{"formula": "orthorhombic Zr₁₀Ti₂PdIn₃", "sg": "Pmm2", "case": "close dopant pair", "xc": "HSE06", "density of electronic states g(E) within roughly 0.4 eV on either side of the Fermi level [states/eV per atom]": 0.846}